Computed values

| crystal | symmetry | system | functional | remark | result |
|---|---|---|---|---|---|
| GeSi4Sn3 | Pmm2, #25 | cobalt dopant on a silicon site (site 3 of 3), 1 out of 16 | r2SCAN+rVV10 | - | DOS within ~0.4 eV of EF 0.156 states/eV per atom |
| Pd4Ag3Te | I4/mmm | neutral Ag-on-Pd antisite, 32-atom cell | HSE12 | - | DOS within ~0.4 eV of EF 0.303 states/eV per atom |
| C4TaWZr2 | P2/m, #10 | neutral carbon vacancy (next to 1 Ta, 2 W and 3 Zr), calculated in a cell of 32 atoms | GGA-PBEsol | - | DOS within ~0.4 eV of EF 0.275 states/eV per atom |
| Ag5Au4InSn2 | P3m1, #156 | - | HSE | - | DOS within ~0.4 eV of EF 0.267 states/eV per atom |
| Ag3Sn | I4/mmm, #139 | neutral silver vacancy (site 1 of 2), calculated in a cell of 32 atoms | HSE | - | DOS within ~0.4 eV of EF 0.226 states/eV per atom |
| CaSc4Se5 | C2/m, #12 | yttrium dopant on a scandium site (site 1 of 2), 1 out of 12 | HSE | - | DOS within ~0.4 eV of EF 0.334 states/eV per atom |
| Cu2Ge4HfTi | P4mm, #99 | zirconium dopant on a titanium site, 1 out of 4 | HISS | - | DOS within ~0.4 eV of EF 0.316 states/eV per atom |
| Ni5Al2Ge | C2/m | Si substituting for Al, 1 in 8 | r2SCAN+rVV10 | doubtful: the average over energy may be far from the value at the Fermi level itself, and can even change the other way | DOS within ~0.4 eV of EF 0.528 states/eV per atom |
| Ni7Pt5 | C2/m, #12 | - | GGA-PBEsol | - | DOS within ~0.4 eV of EF 1.485 states/eV per atom; DOS spin polarization near EF -46.20 %; largest local spin magnetic moment μ_spin 0.791 μB |
| Ge2La5Sb | Fmmm, #69 | - | HSE | - | DOS within ~0.4 eV of EF 0.941 states/eV per atom |
| AlNb5PtW | Pmm2, #25 | - | vdW-DF | - | DOS within ~0.4 eV of EF 1.155 states/eV per atom |
| PdPtSe4 | P21/c, #14 | - | r²SCAN | - | DOS within ~0.4 eV of EF 0.575 states/eV per atom |
| BaIn5Pt | P4/mmm, #123 | neutral barium vacancy, calculated in a cell of 28 atoms | GGA-PBEsol | - | DOS within ~0.4 eV of EF 0.404 states/eV per atom |
| Fe6NiPdPt2 | P4mm, #99 | ruthenium dopant on an iron site (site 1 of 6), 8.33% Ru-doped | SOGGA | doubtful | DOS within ~0.4 eV of EF 0.975 states/eV per atom; DOS spin polarization near EF -19.11 %; net spin magnetization integrated over the cell 25.53 μB; largest local spin magnetic moment μ_spin 2.824 μB |
| Ir2NbW | Pmmm, #47 | neutral niobium vacancy, calculated in a cell of 32 atoms | r2SCAN+SOC | - | DOS within ~0.4 eV of EF 0.758 states/eV per atom |
| Cu2PdSc8 | C2/m, #12 | - | HISS | - | DOS within ~0.4 eV of EF 0.566 states/eV per atom |
| FeIr6Pt | P4/mmm, #123 | neutral iridium vacancy (next to 2 Fe, 8 Ir and 2 Pt), calculated in a cell of 32 atoms | HSE | - | DOS within ~0.4 eV of EF 0.710 states/eV per atom; DOS spin polarization near EF 7.05 %; largest local spin magnetic moment μ_spin 3.619 μB |
| Au6CrIn | P4/mmm, #123 | - | optB88-vdW | not the ground state | DOS within ~0.4 eV of EF 0.394 states/eV per atom; DOS spin polarization near EF 5.30 %; largest local spin magnetic moment μ_spin 3.773 μB |
| AsS2Sc4Si | P2/m, #10 | neutral arsenic-on-sulfur antisite defect (site 2 of 2), calculated in a cell of 32 atoms | HSE | - | DOS within ~0.4 eV of EF 0.188 states/eV per atom |
| Cu8Ti7W | Amm2, #38 | neutral titanium vacancy (site 2 of 5), calculated in a cell of 32 atoms | OFR2 | - | DOS within ~0.4 eV of EF 0.772 states/eV per atom |
| As2Ru3 | P-3m1, #164 | - | HSE | - | DOS within ~0.4 eV of EF 0.416 states/eV per atom |
| niobium monosulfide (NbS) | P-6m2, #187 | - | GFN1-xTB (tight binding) | - | DOS within ~0.4 eV of EF 1.635 states/eV per atom |
| CaNiSi3 | I4mm, #107 | neutral silicon vacancy (5-fold site), calculated in a cell of 25 atoms | r2SCAN+rVV10 | - | DOS within ~0.4 eV of EF 0.263 states/eV per atom |
| PdTi | P4/mmm, #123 | indium dopant on a palladium site, 1 out of 16 | r2SCAN+rVV10 | - | DOS within ~0.4 eV of EF 1.095 states/eV per atom |
| Ga5InN5Sb | P3m1, #156 | neutral nitrogen vacancy (site 1 of 5), calculated in a cell of 36 atoms | HSE | - | DOS within ~0.4 eV of EF 0.076 states/eV per atom |
| CuNb3 | P4/nmm, #129 | neutral niobium vacancy (next to 5 Cu and 4 Nb), calculated in a cell of 32 atoms | r2SCAN+rVV10 | - | DOS within ~0.4 eV of EF 0.915 states/eV per atom |
| AuBa2Ge3In4 | P-4m2, #115 | mercury dopant on an indium site (site 3 of 3), 12.5% Hg-doped | vdW-DF3-opt2 | - | DOS within ~0.4 eV of EF 0.420 states/eV per atom |
| GaIn3Zr12 | P4/mmm, #123 | neutral zirconium-on-indium antisite defect (site 1 of 2), calculated in a cell of 32 atoms | HSE | - | DOS within ~0.4 eV of EF 0.765 states/eV per atom |
| Cu2Si2Sr | I4/mmm, #139 | silver dopant on a copper site, 1 out of 10 | GGA-PBEsol | - | DOS within ~0.4 eV of EF 0.330 states/eV per atom |
| B9PbRu8 | Cc, #9 | middle pair | HSE | - | DOS within ~0.4 eV of EF 0.188 states/eV per atom |
| NiAs-type PtSn | P63/mmc | Ag substituting for Sn, 1 in 16 | GGA-PBEsol | - | DOS within ~0.4 eV of EF 0.363 states/eV per atom |
| Pt5AgZn6 | Cmmm | - | GGA-PBEsol | - | DOS within ~0.4 eV of EF 0.227 states/eV per atom; G_VRH 67.23 GPa; Hill-averaged Young's modulus 180.1 GPa; Poisson's ratio (Hill) 0.339; longitudinal sound velocity vl (polycrystalline) 4.372 km s⁻¹; polycrystalline shear wave velocity 2.156 km s⁻¹ |